Simulation summary

Sc-Pt-Pd-Cu compound Sc4Pt2PdCu [R-3m], neutral Pd-on-Pt antisite defect, 32-atom supercell, referenced to the pure elements
functional: hybrid DFT (HSE06)
remark: doubtful: it includes the strain energy of another functional's geometry
ΔEf: 0.84 eV

lanthanum palladium gallium germanide (La3PdGa3Ge2) [P-62m]
functional: r2SCAN+SOC
formation energy per atom: -0.82 eV atom⁻¹